With AM05, we obtain for blue gold (AuIn₂) (under biaxial strain of +0.5% in the (110) plane) a mean density of states in a window of roughly ±0.2 eV centred on EF of 0.348 states/eV per atom and an average Fermi velocity of 11.49 10⁵ m/s.

Calculations on SrZn2GaSi in I4mm (+1.6% uniaxial strain along [100]) with GGA-PBEsol yield a mean density of states in a window of roughly ±0.2 eV centred on EF of 0.248 states/eV per atom, an E_strained − E_unstrained of 1.491 meV per atom and a uniaxial stress (tension positive) of 1.650 GPa.

Calculations on AgAuSe₂ (silver gold selenide) in C2/m with HSE yield a mean density of states in a window of roughly ±0.2 eV centred on EF of 0.059 states/eV per atom.

Calculations on MgScZr2N in P4/mmm (on the lattice of MgScTi2N) with r²SCAN+SOC yield a mean density of states in a window of roughly ±0.2 eV centred on EF of 0.407 states/eV per atom.